Formula, Symmetry, System, Functional, Result
β-elemental mercury(101) surface, I4/mmm, 12.5 Å film, DFT (PBEsol), mean NN distance 3.155 Å; vertical distance between the film's topmost and bottommost nuclei 10.26 Å; closest atom–atom distance 3.155 Å
AgCdLi₂, -, "(100)-oriented film, about 11 Å thick ({110} on the underlying cubic axes), with Mg for the outermost Ag", DFT (PBEsol), mean NN distance 2.723 Å; thickness excluding van der Waals radii 9.783 Å; nearest-neighbour separation between a substitutional atom and the host film 2.790 Å